Compound; Symmetry; Case; Method; Remark; Result
zinc-blende carborundum; -; Au_i, in the lowest form on its migration path; PBEsol; not checked against measurements; "relaxation volume (charge +1, Fermi level at the valence band top) 17.3 Å³; relaxation volume (charge +1, Fermi level at the conduction band bottom) 16.6 Å³"
B20 cobalt monosilicide; P213, cubic; S_Si; r2SCAN; not checked against measurements; "relaxation volume 0.9 Å³; slope of the formation energy with tensile biaxial strain in the (001) plane -17 meV/%; slope of the formation energy with tensile strain under uniaxial stress along [100] -6 meV/%"
CsCl-type ruthenium monoaluminide; -; Sc_Ru; RPBE; not checked against measurements; "relaxation volume 9.2 Å³; slope of the formation energy with tensile biaxial strain in the (001) plane -118 meV/%; slope of the formation energy with tensile strain under uniaxial stress along [100] -40 meV/%"
B31 nickel monosilicide; -; C_i, in the lowest form on its migration path; r2SCAN; "a rival form or path lies close; not checked against measurements"; relaxation volume 9.4 Å³
α-aluminum(III) oxide; -; Cu_i, in its lowest form at each charge; DD-r2SCAN; not checked against measurements; "relaxation volume (charge +1, Fermi level at the valence band top) 10.3 Å³; relaxation volume (charge +1, Fermi level at the conduction band bottom) 18.4 Å³; slope of the formation energy with tensile biaxial strain in the (001) plane (charge +1, Fermi level at the valence band top) -87 meV/%; slope of the formation energy with tensile strain under uniaxial stress along [100] (charge +1, Fermi level at the valence band top) -31 meV/%"
cubic aluminium; Fm-3m, cubic; Al-site Re at the (111) ISF; r2SCAN (VASP); -; relaxation volume (far from the fault) -6.1 Å³
tetragonal Al3Hf; I4/mmm, tetragonal; Al_i, D022 structure; r2SCAN; "a host atom left its site as it relaxed; another form has nearly the same energy"; "relaxation volume (256-site supercell) 17.0 Å³; distance from the defect atom to the nearest Al atom 2.40 Å"
A-lanthanum sesquioxide; -; Al_La-H_i associate, in its lowest form at each charge; DD-r2SCAN; not checked against measurements; "relaxation volume (charge -1, Fermi level at the valence band top) -2.1 Å³; relaxation volume (charge -1, Fermi level at the conduction band bottom) -2.6 Å³; slope of the formation energy with tensile biaxial strain in the (001) plane (charge -1, Fermi level at the valence band top) 154 meV/%; slope of the formation energy with tensile strain under uniaxial stress along [100] (charge -1, Fermi level at the valence band top, minimum over orientations) 6 meV/%; slope of the formation energy with tensile strain under uniaxial stress along [100] (charge -1, Fermi level at the valence band top, maximum over orientations) 42 meV/%"